First-principles data

Formula & Symmetry & System & Theory & Remark & Result \\
\hline
bare Mo(110) & - & MoCl5 adsorbed on a full inhibitor layer of 2,2,6,6-tetramethyl-3,5-heptanedione (enol) (bound by Hthd → C11H19O2* + ½ H2; 1.3 per nm²), 1.54 nm² cell & rev-vdW-DF2//r²SCAN+rVV10 & not checked against measurements; its electronic state is in doubt & molecular adsorption energy (negative if bound) -5.67 eV \\
Rh(110)/wz-Al$_{0.67}$Sc$_{0.33}$N(0001)/Rh(110) heterostructure under short-circuit conditions & - & 8 cation planes thick, ordered alloy with zigzag chains of the rarer cation, fcc Rh strained to fit the film, abrupt single-domain model, at the interface that the polarization points toward & r²SCAN+rVV10 & not checked against measurements; the electrode is strained by up to 5.0% & areal density of contacts from the film's N to the electrode's Rh 7.2 per nm²; shortest length of contacts from the film's N to the electrode's Rh 2.28 Å; mean length of contacts from the film's N to the electrode's Rh 2.38 Å; areal density of contacts from the film's Al to the electrode's Rh 22.9 per nm²; shortest length of contacts from the film's Al to the electrode's Rh 2.41 Å; mean length of contacts from the film's Al to the electrode's Rh 2.76 Å \\
an extra Al atom in amorphous La2Si2O7 & - & charge +3, mean over cells & RPA on r²SCAN's orbitals & not checked against measurements; a learned potential made the glass; a lower path may be missing; from 1 of 2 cells & change from r2SCAN in the barrier to migrate 10 Å from its lowest site 0.15 eV \\
CaTiO$_{3}$ in its perovskite form & - & (110) layer biaxially strained by 0%, P$\bar{1}$ space group, pseudocubic a axis no longer than b & GGA-PBEsol & not checked against measurements & lattice constant a 3.796 Å; lattice constant b 3.809 Å; lattice constant c 3.804 Å; volume per formula unit 55.00 Å³; mean bond angle at the anions that join octahedra 153.9 degrees; largest deviation of a cell angle from 90° 0.5 degrees \\
supported Ag_6 cluster on hydroxylated α-Al$_{2}$O$_{3}$(0001) at a bridging-OH density of 15.3 nm⁻² & - & most favorable adsorption geometry found, cluster unreacted with the surface & GGA-PBEsol & the same calculation in r2SCAN+rVV10 missed its lab check; the flat form isn't level & binding energy per atom against isolated adatoms (positive if bound) 1.38 eV; energy to detach one atom as an isolated adatom 2.11 eV; energy per atom relative to the bulk metal 1.26 eV; binding energy per atom against free atoms (positive if bound) 1.83 eV; energy to split into adsorbed clusters of 4 and 2 atoms 1.56 eV; energy to split into adsorbed clusters of 3 and 3 atoms 2.56 eV \\
zinc blende GaN with Si on 6.25% of the cation sites and compensating vacancies on 2.08% of the cation sites & - & stress-free, one quasi-random Ga44Si3N48 cell & r²SCAN+rVV10 & - & effective coordination number of Si 3.9; mean bond length of Si 1.767 Å; effective coordination number of Ga 4.0; mean bond length of Ga 1.940 Å; effective coordination number of N 3.8; mean bond length of N 1.923 Å \\
+2 charged peroxide defect (self-trapped holes) in melt-quenched amorphous InGaZnO$_{4}$ (270 K/ps) & - & on atoms within a few Å of an O site at the top of the valence band, originally bonded to Zn at 1.94 Å, Zn at 1.99 Å, Zn at 2.00 Å, In at 2.22 Å, Fermi level at the conduction band minimum, against the perfect film & DD-PBE0 & a learned potential made the glass; not checked against measurements, and a related check on crystals missed; one site in one model & formation energy (charge +2) 4.34 eV \\
Br/Si(001)-(2×1), Br-covered everywhere but the reaction site & - & reaction PH3(g) → PH2* + H* (dissociative adsorption) at the two atoms of one dimer (bare Si and bare Si), 2.36 nm² slab cell & HSE06-D3(BJ)//r²SCAN+rVV10 with a CCSD(T) cluster correction & not checked against measurements & adsorption energy before reaction (negative if bound) -1.46 eV; reaction energy (from the separated reactants to the product) -2.49 eV \\
CH$_{3}$CH(CH$_{3}$)NCHCHNC(CH$_{2}$)CH$_{3}$_ad → CH$_{3}$CH(CH$_{3}$)NCHCNC(CH$_{2}$)CH$_{3}$_ad + H_ad on δ-Ni$_{2}$Si (100) (Ni-terminated, axes b < a < c) & - & - & RPBE//rev-vdW-DF2 & not checked against measurements & reaction energy (each species adsorbed separately) -0.32 eV \\
SiO$_{2}$/Si$_{3}$N$_{4}$ & - & Si atom (bonded to 4 O at 1.61 to 1.63 Å; 1.7 Å into the amorphous SiO2 from the interface) in a stack & PBEsol ΔSCF on HSE06 geometries & atoms' shifts narrowly missed their lab check; one small model of the interface; the frozen core made Si's shifts 12% too large in test molecules; includes this model's interface dipole & core-level Si 2p binding-energy shift (relative to the mean line inside the amorphous Si3N4) 1.39 eV; initial-state part of the Si 2p shift (relative to the mean line inside the amorphous Si3N4) 0.55 eV; final-state (screening) part of the Si 2p shift (relative to the mean line inside the amorphous Si3N4) 0.84 eV \\
amorphous In-Ga-Zn oxide (In:Ga:Zn = 2:1:1) & - & O atom (neighbours Zn at 1.92 Å (which has 4 O), In at 2.03 Å (6 O), In at 2.13 Å (6 O); 3.4 Å from the defect) at an O vacancy (charge 0; the missing O was bonded to 2 In and 2 Zn; nearest metals In at 1.3 Å, In at 1.8 Å, Zn at 2.3 Å, Zn at 2.7 Å and Ga at 3.5 Å), 1 eV broadening, energy scale calibrated to ZnO's measured peak & r²SCAN with half a core hole & not checked against measurements; a learned potential made the glass; includes a lasting rearrangement of the glass & peak cross-section of the O K-edge absorption (1st of 3 peaks) 1.02 Mb; peak cross-section of the O K-edge absorption (2nd of 3 peaks) 1.06 Mb; peak cross-section of the O K-edge absorption (3rd of 3 peaks) 0.44 Mb \\
non-crystalline In-Zn oxide of metal composition In:Zn = 1:3 & - & O atom (bonded to 1 In and 3 Zn; 3.13 Å from the defect) at an O vacancy holding one H (charge +1; as H on metal; the missing O was bonded to 1 In and 3 Zn; nearest metals Zn at 1.9 Å, Zn at 2.0 Å, In at 2.3 Å, Zn at 2.4 Å and Zn at 3.1 Å) & r²SCAN & not checked against measurements; a learned potential made the glass; without the cell's charged background, about 0.2 eV higher per unit of positive charge; with the core hole its sign may differ & initial-state O 1s binding-energy shift (relative to its element's mean in the defect-free film) 0.32 eV; initial-state O 1s binding-energy shift (relative to the same atom without the defect) 0.18 eV \\
HfZrO4 & Pc & Ge on Hf's site, polar orthorhombic phase, Hf and Zr in alternate (001) planes, charge -1, spin 1/2, about C1 symmetry, nucleus: Hf with 7 O at 2.07 to 2.26 Å, 3.49 Å from the atom with the most spin & PBEsol on HSE06 geometries & this charge is never the stable one; the isotropic part lacks core polarization & isotropic ¹⁷⁷Hf hyperfine coupling a 7.58 MHz; axial ¹⁷⁷Hf hyperfine coupling b (A∥ = a + 2b) 1.02 MHz \\
monoclinic hafnium oxide & P2$_{1}$/c, No. 14 & pair made of hydrogen in an interstitial position and hafnium-site zirconium (H$_{i}$–Zr$_{Hf}$), spin state with total moment 0 μB for defect charge +1 and 1 μB for defect charge 0 & HSE06 & one charge is never the lowest (negative U); such energies were too low in their lab check & vertical photoionization energy (electron release from charge 0) 1.54 eV \\
wurtzite-structure GaN containing 8.33 at.% calcium and 8.33 at.% hafnium relative to total cations & - & (0001) thin film under +2% biaxial strain, one quasirandom Ga$_{40}$Ca$_{4}$Hf$_{4}$N$_{48}$ supercell & r²SCAN & not checked against measurements & static permittivity perpendicular to c (at fixed strain) 11.05; static permittivity along c (at fixed strain) 12.86 \\
gas-phase dissociative ionization e⁻ + BCl2(Me-amd) → BCl(Me-amd) + Cl⁺ + 2 e⁻ & - & Me-amd: N,N'-dimethylacetamidinato & PBE0-D3(BJ)//ωB97X-D3(BJ) & not checked against measurements & thermochemical threshold energy at 0 K 17.36 eV \\